1. Sr2ScTaO6 (space group R-3): r2SCAN meta-GGA (remark: without LO-TO splitting) ω_max(Γ) 840 cm-1
2. CuIr3 (space group Cmmm), -1.2% uniaxial strain along [100]: optB88-vdW average DOS within approximately ±0.2 eV of the Fermi level 1.544 states/eV per atom, average band velocity magnitude at EF 3.235 10⁵ m/s, energy difference ΔE with respect to the unstrained lattice 1.926 meV/atom, tension-positive uniaxial stress -3.929 GPa